DFT results

## ZrGe<sub>2</sub>/β-Ga<sub>2</sub>O<sub>3</sub> (100) contact
r2SCAN results
areal energy density of the interface: -1.14 J/m2

## RuB<sub>2</sub>/AlGaN<sub>2</sub> (0001) contact
r2SCAN results
areal energy density of the interface: 1.61 J/m2